Computed values

Cs2LaNdSe4 [P2/m, no. 10]
functional: the study of doping limits (r²SCAN+rVV10, against HSE06's band edges)
p-type doping limit above the valence-band top: -0.14 eV
n-type doping limit below the conduction-band bottom: -0.80 eV
higher doping limit: -0.14 eV

AgInTe2 [I-42d]
functional: the study of doping limits (r²SCAN+rVV10, against HSE06's band edges)
p-type doping limit above the valence-band top: -0.11 eV
n-type doping limit below the conduction-band bottom: 0.20 eV

AlGeTe [R-3m, no. 166]
functional: the study of doping limits (r²SCAN+rVV10, against HSE06's band edges)
p-type doping limit above the valence-band top: -0.66 eV

zinc carbodiimide [I-4m2, no. 119]
functional: the study of doping limits (r²SCAN, against HSE06's band edges)
p-type doping limit above the valence-band top: 0.42 eV
n-type doping limit below the conduction-band bottom: 0.58 eV

LiInSiTeSe3 [P1, no. 1]
functional: the study of doping limits (r²SCAN+rVV10, against HSE06's band edges)
p-type doping limit above the valence-band top: 0.88 eV
n-type doping limit below the conduction-band bottom: 1.27 eV
lower doping limit: 0.88 eV

Si3O6S [P21, no. 4]
functional: the study of doping limits (r²SCAN, against HSE06's band edges)
p-type doping limit above the valence-band top: -0.69 eV

Mg2VN3 [Cmc21, no. 36]
functional: the study of doping limits (r²SCAN+rVV10, against HSE06's band edges)
p-type doping limit above the valence-band top: 0.99 eV
n-type doping limit below the conduction-band bottom: -0.30 eV
higher doping limit: 0.99 eV

baddeleyite-type tantalum oxide nitride
functional: the study of doping limits (r²SCAN, against HSE06's band edges)
p-type doping limit above the valence-band top: 2.07 eV
n-type doping limit below the conduction-band bottom: -0.29 eV

CdGeN2 [Pna21]
functional: the study of doping limits (r²SCAN, against HSE06's band edges)
p-type doping limit above the valence-band top: 1.43 eV
n-type doping limit below the conduction-band bottom: -1.15 eV
higher doping limit: 1.43 eV

sodium metathioantimonite [P1, no. 1]
functional: the study of doping limits (r²SCAN, against HSE06's band edges)
p-type doping limit above the valence-band top: 1.29 eV
n-type doping limit below the conduction-band bottom: 0.75 eV
lower doping limit: 0.75 eV

Cs6MgGe8 [Pa-3]
functional: the study of doping limits (r²SCAN, against HSE06's band edges)
p-type doping limit above the valence-band top: 0.91 eV
n-type doping limit below the conduction-band bottom: 0.12 eV
lower doping limit: 0.12 eV

Nd3InSe6 [P21212, no. 18]
functional: the study of doping limits (r²SCAN, against HSE06's band edges)
p-type doping limit above the valence-band top: 0.01 eV
n-type doping limit below the conduction-band bottom: -0.26 eV